Within DFT (r2SCAN), the Mössbauer signal from 121Sb nuclei in monoclinic Ag3Sb3O14P2 in #14 is found to have a mean isomer shift against InSb of 8.72 mm/s.